Simulation summary

Formula & Symmetry & Functional & States at the Fermi level [per eV per atom] \\
\hline
Ca2Rh3IrSi4 & P-4m2, #115 & DFT (r2SCAN) & 0.43 \\
EuPdIn2 & Cmcm, #63 & DFT (r2SCAN) & 0.59 \\
V2Pd8Au & C2/m, #12 & DFT (r2SCAN) & 0.72 \\
BaCaPd2Zn2 & P-3m1 & DFT (r2SCAN) & 0.37 \\
Rb2PaOs3O12 & C2, #5 & DFT (r2SCAN) & 0.30 \\
LaMgIr2Ga2 & P-3m1, #164 & DFT (r2SCAN) & 0.32 \\
Ge2VSe4 & R-3m & r2SCAN+rVV10 & 0.31 \\
CaAg2SbS4 & I-4m2 & DFT (r2SCAN) & 0.36 \\
Li2Mg2NiIrSn2 & P-4m2, #115 & DFT (r2SCAN) & 0.36 \\
Ag2PdSn & F-43m, #216 & DFT (r2SCAN) & 0.31 \\
PdPtZnGa & F-43m, #216 & DFT (r2SCAN) & 0.36 \\
Mg7ZnIn12 & P-1, #2 & DFT (r2SCAN) & 0.41 \\
La8PtSn2 & C2/m, #12 & DFT (r2SCAN) & 0.92 \\
Rh3Pd2Pt4 & C2/m, #12 & DFT (r2SCAN) & 1.15 \\
Sc2Ru5GeB2 & P4/mbm & DFT (r2SCAN) & 0.75 \\
AgNiTe & F-43m, #216 & DFT (r2SCAN) & 0.58 \\
HfPtZn & P-62m & DFT (r2SCAN) & 0.50 \\
Nb2Pt9Cu & P4/mmm & DFT (r2SCAN) & 0.43 \\
LaCu4Al & Cmmm, #65 & DFT (r2SCAN) & 0.48 \\
K3Sb2 & C2/c, #15 & r2SCAN+rVV10 & 0.78 \\
Pt2AuIn4 & R-3m, #166 & DFT (r2SCAN) & 0.39 \\
Sc3Zr3Al2 & Pmmm, #47 & DFT (r2SCAN) & 0.84 \\
LaIrGe & Pnma, #62 & DFT (r2SCAN) & 0.53 \\
Fe6ZnInN2 & R-3m & DFT (r2SCAN) & 0.68 \\
LaNiIr & Imma, #74 & DFT (r2SCAN) & 0.67 \\
Pr3RuI3 & P21/m & r2SCAN+rVV10 & 0.099 \\
Mg2HfPd9 & P4/mmm & DFT (r2SCAN) & 0.82 \\
Mg3NbFe8 & R3m, #160 & DFT (r2SCAN) & 0.65 \\
Pd8Ga2Ge & Immm, #71 & DFT (r2SCAN) & 0.37 \\
AgGe5Te6 & C2/m, #12 & r2SCAN+rVV10 & 0.42 \\
TiMoGa6 & P4/mmm, #123 & DFT (r2SCAN) & 0.38 \\
ScHf5Si4 & P4/m, #83 & DFT (r2SCAN) & 0.62 \\